Computed values

Experiment gives HfSi2 (C49, Cmcm) a density of 8030 kg/m³. Calculations on HfSi2 (Fddd) with PBE yield a lattice constant a of 5.058 Å, a lattice constant b of 8.631 Å, a lattice constant c of 8.921 Å, a density of 8.003 g/cm³, a mean distance to the nearest neighbour of 2.642 Å and a mean distance from Hf to its 10 nearest neighbours of 2.816 Å.

Calculations on CdHg2Se3(11-20) surface (P3m1) (4.3 Å thick film) with PBEsol yield a calculated smallest direct gap of 1.346 eV.

With PBE0@PBE, we obtain for ordered Ga0.75Al0.25N(11-20) surface (P3m1) (6.3 Å thick film) an electron affinity of 3.09 eV.

Calculations on InGaAlP3(11-20) surface (P3m1) (8.0 Å thick film) with revPBE (remark: doubtful: it includes the strain energy of another functional's geometry) yield a surface energy of 0.58 J/m².

Calculations on Sn2CGe (R3m) with LDA yield a density of states within about 0.2 eV of the Fermi level of 0.170 states/eV per atom and a mean Fermi velocity of 4.508 10⁵ m/s.

With r2SCAN, we obtain for ZrOSe(001) surface (P213) (11.6 Å thick film) an electron affinity of 2.89 eV.

Calculations on ordered Ba0.5Sr0.5Ag2As2 (I41/amd) with PBE yield a density of 6.795 g/cm³, a mean distance to the nearest neighbour of 2.838 Å, a lattice constant a of 6.350 Å, a lattice constant c of 23.18 Å, a mean distance from Ba to its 16 nearest neighbours of 3.557 Å and a mean distance from Sr to its 16 nearest neighbours of 3.546 Å.

With PBEsol, we obtain for B8N4As3P (R3m) a density of 4.381 g/cm³, a mean distance to the nearest neighbour of 1.703 Å, a lattice constant a of 5.947 Å, a lattice constant c of 14.79 Å, a mean distance from P to its 4 nearest neighbours of 1.902 Å and a mean distance from As to its 4 nearest neighbours of 1.959 Å.

With revPBE, we obtain for Co3IrGa12 (Amm2) a density of states within about 0.4 eV of the Fermi level of 0.400 states/eV per atom and an energy of mixing from IrGa3 and CoGa3 in the P42/mnm structure of -3.173 meV/atom.

Calculations on a neutral phosphorus-on-ruthenium antisite (P_Ru) in LaRu2P2 (I4/mmm) (25-atom supercell, elemental reference states) with PBE yield a formation energy of 2.42 eV.

With PBEsol, we obtain for MgZn5O6(10-10) surface (P31m) (9.7 Å thick film) an electron affinity of 4.72 eV.

Calculations on a neutral missing nitrogen atom (v_N) (site 5 of 8) in ordered Ge0.5Si2.5N4 (Pm) (28-atom supercell, elemental reference states) with PET-OMat-S (machine-learned potential) yield a formation energy of 4.95 eV.

Calculations on ordered MgSi0.25Ge0.75N2 (P1) with PBE yield a volume of 11.8 Å³ per atom.

Calculations on Ti2FeCo (P4/mmm) with AM05 yield a magnetic moment of 0.20 μB per atom.

Calculations on the (110) surface of chalcopyrite CuGaS2 (I-42d) (3.8 Å film) with PBE yield an electron affinity of 3.72 eV.

With PBEsol, we obtain for PdNiGe2(100) surface (Pmn21) (3.6 Å thick film) a density of states within about 0.2 eV of the Fermi level of 0.573 states/eV per atom.

Calculations on TiMoCu2 (Pmn21) with EAM (force field) (remark: without LO-TO splitting) yield a highest zone-center phonon of 258 cm⁻¹.

Calculations on ordered Hg0.25Zn0.75S (P3m1) with PBEsol yield a lattice constant a of 3.861 Å and a lattice constant c of 25.61 Å.

With HSE06@PBE, we obtain for GeCSi6O16 (P-4) a calculated band gap of 7.33 eV.

With HSE06@PBE, we obtain for BaCdSbF(100) surface (P4/nmm) (7.0 Å thick film) an electron affinity of 2.60 eV.

Calculations on RuAl2(110) surface (I4/mmm) (4.5 Å thick film) with LDA (remark: doubtful: it includes the strain energy of another functional's geometry) yield a surface energy of 2.22 J/m².

Calculations on silver substituting for gold (Ag_Au) in AuGaAl (I-4m2) (+4.5% equibiaxial strain parallel to (001), Ag doping level 25%) with PBE+SOC yield a density of states within about 0.4 eV of the Fermi level of 0.301 states/eV per atom.

Calculations on bismuth substituting for titanium (Bi_Ti) (site 3 of 3) in TiSiC2 (P3m1) (1 out of 9) with r2SCAN yield a substitution energy of 4.63 eV.

Calculations on a neutral missing titanium atom (v_Ti) (site 1 of 2) in BaSr2Ti3O9 (P-3m1) (30-atom supercell, elemental reference states) with r2SCAN yield a formation energy of 15.87 eV.